| compound | case | functional | remark | result |
|---|---|---|---|---|
| near-interface K interstitial in Si₄O₅N₂/Si(001) | 0.3 Å into the Si from interface 2, bonded to 1 H + 2 N + 6 O at charge +1, bonded to 1 H + 2 N + 2 O + 2 Si at charge -1 | TASK | one site in one model; a metastable level in HSE06; includes a wider rearrangement of the stack; the same calculation in HSE06 missed its lab check | transition level above valence band of Si (0/-1) 0.87 eV |
| S substituting for Si near the interface between Si₃N₄ and Si(001) | at a depth of 3.3 Å in the Si from interface 1 | TASK | one site in one model; the same calculation in HSE06 missed its lab check | transition level above valence band of Si (+2/+1) 0.76 eV; transition level above valence band of Si (+1/0) 0.95 eV |
| near-interface H interstitial in Si₂N₂O/Si(001) | depth 1.3 Å in Si (interface 2), bonded to 2 Si in charge state +1 and to 1 Si in charge state -1 | HSE06 hybrid DFT | one site in one model; this method missed its lab check | transition level above valence band of Si (+1/0) 0.86 eV; transition level below conduction band of Si (+1/0) 0.26 eV; transition level above valence band of amorphous Si2N2O (+1/0) 2.64 eV; transition level below conduction band of amorphous Si2N2O (+1/0) 2.36 eV; transition level above valence band of Si (0/-1) 0.96 eV; transition level below conduction band of Si (0/-1) 0.17 eV |
| interstitial H near the interface of ZrO2/SiO2 on Si(001) | 2.0 Å into the amorphous ZrO2 from interface 3, the second interface of SiO2 with ZrO2, bonded to 1 O at charge +1, bonded to 2 Zr at charge -1 | r2SCAN meta-GGA | one site in one model; not converged with the cell's size; its depth differs with its charge; the same calculation in HSE06 missed its lab check | transition level above valence band of Si (+1/-1) 0.14 eV |
| V_O near the interfaces of an Al₂O₃/SiO₂ bilayer on Si(001) | Si(001)/a-SiO₂, lower interface (#4), 2.6 Å into the SiO₂, bonded to 2 Si | TASK | one site in one model; a metastable level in HSE06; the defect moves or rebonds away from this site; the same calculation in HSE06 missed its lab check | transition level above valence band of Si (+2/+1) 0.10 eV |
| oxygen vacancy (V_O) in the vicinity of the SiO₂/Si(110) interface | a-SiO₂ side, 3.4 Å from interface 2, site with 2 Si nearest neighbors | TASK | one site in one model; one charge is only metastable; its rebonding leaves an atom further out short of a bond; the same calculation in HSE06 missed its lab check | transition level above valence band of Si (+2/0) -0.69 eV |
| O vacancy decorated with 2 H atoms in the interfacial region of HfO₂ on Si(001) | 1.1 Å deep in a-HfO₂ from interface 1 (top (001) surface of Si) | HISS | one site in one model; a metastable level in HSE06; the same calculation in HSE06 missed its lab check | transition level above valence band of Si (+1/0) 0.28 eV |
| O vacancy near the interface of Al-doped HfO₂/SiO₂ on Si(001) | 0.5 Å into the amorphous SiO2 from interface 2, the first interface of SiO2 with HfO2 | TASK | one site in one model; a metastable level in HSE06; includes a wider rearrangement of the stack; the same calculation in HSE06 missed its lab check | transition level above valence band of Si (+2/+1) 0.67 eV |
| V_O near the interfaces of a Hf₀.₅Zr₀.₅O₂/SiO₂ bilayer on Si(001) | 4.6 Å into the amorphous Hf0.5Zr0.5O2 from interface 2, the first interface of SiO2 with Hf0.5Zr0.5O2, at a site bonded to 2 Hf + 1 Zr | TASK | one site in one model; the glass itself may hold the carrier; a nearby site is lower; a lower state of another sort isn't counted; not converged with the cell's size; a lower structure may be missing; the same calculation in HSE06 missed its lab check | transition level above valence band of Si (+2/0) 0.94 eV |